Simulation summary

Q: What does DFT (r2SCAN) give for monoclinic lanthanum yttrium manganese silicide LaYMn2Si4 [Pm]?
A: The C46 is 3.7 GPa.